Simulation summary

Within transition-state theory on rev-vdW-DF2//r²SCAN+rVV10, MoCl5 adsorbed on a full inhibitor layer of (dimethylamino)dimethyl(octyl)silane (bound by SiMe2(nOct)(NMe2) → SiC11H26N* + CH3*; 1.3 per nm²), less one molecule per cell, on bare W(110) (1.48 nm² cell) (remark: not checked against measurements; the inhibitors move aside, over an unknown barrier; with estimated vibrations) is found to have an Arrhenius parameter Ea of molecular desorption at 400 °C of 6.25 eV, a log10 of the rate coefficient for molecular desorption in s⁻¹ at 250 °C of -41.6, a log10 of the rate coefficient for molecular desorption in s⁻¹ at 400 °C of -28.1 and a log10 of the rate coefficient for molecular desorption in s⁻¹ at 550 °C of -19.6.

An arsenic–arsenic defect pair (As_Si–As_Si) in quartz (SiO2) (No. 154) (charge +1, spin 1/2, about C1 symmetry, nucleus: O with 1 Si at 1.64 Å and 1 As at 1.72 Å, 1.72 Å from the atom with the most spin) was studied in HSE06 (remark: this charge is never the stable one), where its isotropic ¹⁷O HFCC equals -79.9 MHz, its anisotropic part b of the ¹⁷O hyperfine interaction (A∥ = a_iso + 2b) equals -8.31 MHz, its CQ(¹⁷O) equals -8.23 MHz, its electric field gradient asymmetry parameter equals 0.25, its ∫(ρ↑ − ρ↓) dV over the atom's Voronoi cell equals 0.049 electrons and its net s-electron spin within the atom's projector augmented-wave sphere equals 0.009 electrons.

Within r²SCAN+rVV10, the reaction Si-H* + MoCl5 → Si-MoCl4* + HCl (ligand exchange on a hydrogen-ended surface) on Si(100)-2×1 with both atoms of every dimer capped by a single H (1.18 nm² surface cell) is found to have a Mo-Si internuclear distance across the new bond in the optimized product structure of 2.50 Å.

CH3CCHC(CH3)O(a) → CH3CCHCCH3(a) + O(a) on IrAl(110)-Al/Ir was studied in optB88-vdW//rev-vdW-DF2 (remark: the same calculation in rev-vdW-DF2 missed its lab check), where its barrier height from the adsorbed reactant to the transition state equals 0.41 eV.

Within r²SCAN+rVV10, wurtzite AlN with Zn on 4.17% of the cation sites and Ta on 2.08% of the cation sites (stress-free, one quasi-random Al45Zn2TaN48 cell) (remark: not checked against measurements) is found to have a unit-cell parameter a of 3.118 Å and a c of 4.989 Å.

Within r²SCAN+rVV10, the reaction SiHCl3(g) → SiHCl2* + Cl* (dissociative adsorption; SiHCl2 goes to the C atom and Cl to the Si atom) at the two atoms of one dimer (bare Si and bare C) on 2×1-reconstructed Si(001), otherwise H-terminated (2.36 nm² surface cell) is found to have a R(Si-C) in the transition-state geometry, new bond of 2.81 Å, a R(Cl-Si) in the transition-state geometry, new bond of 2.54 Å, a d(Si–Cl) at the TS (bond cleaved) of 2.13 Å and a lower bound on the TS imaginary frequency of 146 1/cm.

Within ωB97M-V/SMD//B3LYP-D4 with 12 explicit outer waters, the reaction of [BiF2(H2O)5]⁺ with F⁻ in water to give dissolved [BiF3(H2O)4] and H2O (remark: this method missed its lab check; the method's mean absolute error on like measurements is 1.8 log units) is found to have a log K for binding at 25 °C of 3.0 and a standard reaction Gibbs energy at 25 °C of -17.3 kJ mol⁻¹.

Within ωB97M-V//ωB97X-D3(BJ), the gas-phase dissociation AlCl2(SMe)⁺ → AlCl2 + SMe⁺ (remark: not checked against measurements) is found to have a D(0 K) of 3.70 eV.

CH4 on pristine rutile-type SnO2(110) (non-dissociative adsorption, θ = 0.78 nm⁻²) was studied in HSE06-D3//r²SCAN+rVV10 (remark: depends on the slab's thickness), where its adsorbate binding energy Eb (more negative = stronger binding) equals -0.41 eV.

gaseous Ir(SiH3)2(acac)(cod) (acac: acetylacetonate, cod: 1,5-cyclooctadiene) was studied in ωB97X-D3(BJ), where its μ equals 4.25 D.

the gas-phase dissociative ionization e⁻ + Li(O2CH) → Li⁺ + O2CH + 2 e⁻ was studied in ωB97M-V//ωB97X-D3(BJ) (remark: not checked against measurements), where its 0 K thermochemical threshold energy equals 10.75 eV.

Within r²SCAN+rVV10, the band of the symmetric N-H stretch of hydrogen-bonded NH2 bonded to Si (one mode per cell) at the reacting site after the step N-H* + MoF6 → N-MoF5* + HF on β-Si3N4(0001) with 6.0 NH2/nm² and 6.0 NH/nm² (cell area 1.5 nm²) (remark: the product may have lower forms) is found to have an average interatomic distance in the bonds that stretch of 1.013 Å, a bond-projected interatomic force constant in Cartesian coordinates of 41.3 eV/Å² and a d(H···N) of 2.18 Å.

Within r²SCAN+rVV10, MgCp2 adsorbed on hydroxylated wurtzite ZnO(10-10), with 3.0 terminal OH, 3.0 bridging OH and 3.0 H2O per nm² (non-dissociative adsorption, θ = 0.75 nm⁻²) (remark: partly dissociated, with a bond stretched by over 18%; the gap nearly closes, so it's sensitive to the cell and method; a bond of the surface opens) is found to have a shortest adsorbate–surface Mg–O distance of 1.95 Å, a largest Δd(Mg-C) on adsorption of 1.074 Å and a largest Δr(C–C) upon adsorption of -0.016 Å.

Si–O bond cleavage in Si(OH)2F-OSiH3 (a cluster model of SiO2) by OH⁻ in aqueous solution (no further explicit waters, etchant at 1 mol/L, associative path) was studied in LC-ωPBE-D3(BJ)/SMD//B3LYP-D4 (remark: this method missed its lab check; with so few waters the separated reactants lie too high, so the etchant seems too reactive), where its ΔG of the reactant complex vs. separated reactants (25 °C) equals -65.1 kJ mol⁻¹, its Gibbs energy of activation for TS1 measured from the separated reactants (Si-O formation and H transfer, 25 °C) equals -7.2 kJ mol⁻¹, its Gibbs free energy of the intermediate (adduct) relative to the separated reactants at 25 °C equals -78.6 kJ mol⁻¹, its ΔG of TS2 vs. separated reactants (Si–O cleavage, 25 °C) equals -31.1 kJ mol⁻¹ and its relative Gibbs energy of the post-reaction complex (25 °C, separated reactants as zero) equals -58.8 kJ mol⁻¹.

gaseous InF2Br (name: bromodifluoroindium) was studied in ωB97M-V//ωB97X-D3(BJ), where its In 5s component of the MO hosting the attached electron after geometry relaxation of the anion equals 45 %, its In 5p component of the MO hosting the attached electron after geometry relaxation of the anion equals 19 %, its Br 4p component of the MO hosting the attached electron after geometry relaxation of the anion equals 16 %, its F 2p component of the MO hosting the attached electron after geometry relaxation of the anion equals 13 %, its contribution from outside the free atoms' occupied shells to the extra electron's orbital in the optimised anion equals 7 % and its √⟨r²⟩ of the excess-electron orbital at the anion's equilibrium structure equals 2.0 Å.

An O atom (bonded to 1 In, 1 Ga and 1 Zn; 2.72 Å from the defect) at an O vacancy holding one H (charge -1; as H on metal; the missing O was bonded to 3 In and 1 Zn; nearest metals In at 1.7 Å, In at 2.1 Å, In at 2.5 Å, In at 2.7 Å and Zn at 3.7 Å) in amorphous In-Ga-Zn oxide (In:Ga:Zn = 3:1:2) was studied in HSE06 on r²SCAN geometries (remark: such values missed their lab check; a learned potential made the glass; it may ionize in a larger cell; metals trap two of the electrons, and in HSE06 such forms are almost never as stable as charge +1), where its ¹⁷O C_Q equals 5.74 MHz.